We ran DFT (r2SCAN) on GaLa2Rh2(110) surface (space group Cmce) (7.6 Å slab) and found that its surface formation energy is 1.13 J/m2.
When the (001) surface of BaTeSe2 (space group C2/c) (7.2 Å film) is calculated with HSE12 (remark: doubtful: it includes the strain energy of another functional's geometry), the surface formation energy is 0.14 J/m2.
We ran DFT-PBEsol on Pd2Sn3(0001) surface (space group P6_3/mmc) (13.0 Å slab) and found that its surface formation energy is 0.92 J/m2.
We ran DFT-PBEsol on Pt2Sc3(10-10) surface (space group P-3m1) (7.9 Å slab) and found that its surface formation energy is 1.80 J/m2.
We ran SevenNet-l3i5 (machine-learned potential) on Hg2U(10-10) surface (space group P6/mmm) (8.8 Å slab) and found that its surface formation energy is 0.86 J/m2.
We ran mBEEF on ordered In0.2Ga0.2Al0.6Sb(010) surface (space group Imm2) (8.8 Å slab) (remark: doubtful: it includes the strain energy of another functional's geometry) and found that its surface formation energy is 0.58 J/m2.
When CHf2Rh6(111) surface (space group Fm-3m) (13.7 Å slab) is calculated with HSE12 (remark: doubtful: it includes the strain energy of another functional's geometry), the surface formation energy is 2.56 J/m2.
When AuP4Sn5(110) surface (space group I4/mmm) (11.1 Å slab) is calculated with BEEF-vdW (remark: doubtful: it includes the strain energy of another functional's geometry), the surface formation energy is 0.38 J/m2.
We ran DFT-PBEsol on Fe3Pt4Ti2(001) surface (space group C2/m) (23.0 Å slab) and found that its surface formation energy is 2.63 J/m2.
We ran DFT (LDA) on ordered Ga0.75Al0.25N(11-20) surface (space group R3m) (7.9 Å slab) (remark: doubtful: it includes the strain energy of another functional's geometry) and found that its surface formation energy is 2.24 J/m2.
We ran hybrid DFT (HSE06) on Ru2Si(100) surface (space group C2/m) (9.7 Å slab) (remark: doubtful: it includes the strain energy of another functional's geometry) and found that its surface formation energy is 2.98 J/m2.
We ran MACE-MPA-0 (machine-learned potential) on perovskite CrInO3(001) surface (7.7 Å slab) (remark: not the ground state) and found that its surface formation energy is 1.47 J/m2.
We ran DFT (r2SCAN) on CoO6Pt2(10-10) surface (space group P-31m) (13.2 Å slab) and found that its surface formation energy is 2.61 J/m2.
We ran SOGGA on Cu4Pd5W(101) surface (space group P4/mmm) (11.0 Å slab) (remark: doubtful: it includes the strain energy of another functional's geometry) and found that its surface formation energy is 2.27 J/m2.
We ran DFT (LDA) on Al3CoRu2(100) surface (space group P4/nmm) (10.4 Å slab) (remark: doubtful: it includes the strain energy of another functional's geometry) and found that its surface formation energy is 2.64 J/m2.
We ran DFT (r2SCAN) on LaPd6Te2(100) surface (space group I4mm) (6.2 Å slab) and found that its surface formation energy is 0.94 J/m2.
We ran DFT (r2SCAN) on HfMoN2(100) surface (space group Pnma) (5.4 Å slab) and found that its surface formation energy is 2.86 J/m2.
We ran HISS on Al3Co2Ni(11-20) surface (space group P3m1) (8.1 Å slab) (remark: doubtful: it includes the strain energy of another functional's geometry) and found that its surface formation energy is 1.42 J/m2.
We ran DFT (LDA) on GaNi2SbZr2(110) surface (space group I-42d) (10.5 Å slab) (remark: doubtful: it includes the strain energy of another functional's geometry) and found that its surface formation energy is 2.12 J/m2.
We ran DFT (r2SCAN) on AlCoCuIr(110) surface (space group F-43m) (4.1 Å slab) and found that its surface formation energy is 1.92 J/m2.
When Ir3V(0001) surface (space group P6_3/mmc) (6.5 Å slab) is calculated with MACE-MPA-0 (machine-learned potential), the surface formation energy is 2.49 J/m2.
We ran r²SCAN+SOC on GeSc3Te2(001) surface (space group Fddd) (6.0 Å slab) (remark: doubtful: it includes the strain energy of another functional's geometry) and found that its surface formation energy is 1.42 J/m2.
When ordered Ga0.6Al0.4P0.4Sb0.6(010) surface (space group Cm) (8.3 Å slab) is calculated with PET-OMat-S (machine-learned potential), the surface formation energy is 0.54 J/m2.
When AgAlY(10-10) surface (space group P-62m) (12.4 Å slab) is calculated with r²SCAN+SOC (remark: doubtful: it includes the strain energy of another functional's geometry), the surface formation energy is 1.36 J/m2.
We ran DFT (r2SCAN) on Ag2Ca4GaZn(11-20) surface (space group R-3m) (7.7 Å slab) and found that its surface formation energy is 0.75 J/m2.
When the (110) surface of MoPtPdNi (space group P4mm) (3.8 Å film) is calculated with EAM (force field), the surface formation energy is 2.05 J/m2.
We ran r²SCAN+SOC on the (11-20) surface of SrAuP (space group P-6m2) (4.3 Å film) (remark: doubtful: it includes the strain energy of another functional's geometry) and found that its surface formation energy is 0.88 J/m2.
We ran DFT-PBEsol on AlFe4Si2V(11-20) surface (space group R-3m) (7.8 Å slab) (remark: doubtful) and found that its surface formation energy is 2.84 J/m2.
We ran PET-OMAD-S (machine-learned potential) on Ga2Ru3V3(11-20) surface (space group R3m) (6.3 Å slab) and found that its surface formation energy is 2.35 J/m2.
When Al3Pt4Zn(100) surface (space group I4/mmm) (8.0 Å slab) is calculated with DFT (r2SCAN), the surface formation energy is 1.50 J/m2.
We ran DFT (LDA) on B2Nb4SSn(11-20) surface (space group P-6m2) (4.9 Å slab) (remark: doubtful: it includes the strain energy of another functional's geometry) and found that its surface formation energy is 2.76 J/m2.
We ran hybrid DFT (HSE06) on the (110) surface of NbNiAl2 (space group P4/mmm) (10.1 Å film) (remark: doubtful: it includes the strain energy of another functional's geometry) and found that its surface formation energy is 1.94 J/m2.